Calculated properties

crystal; space group; method; remark; energy of mixing from Ga2S3 and In2S3 in the Cc structure [meV/atom]
Ga₃InS₆; #1; DFT (r2SCAN); doubtful: the cell and its end members may not have kept one structure; 4.974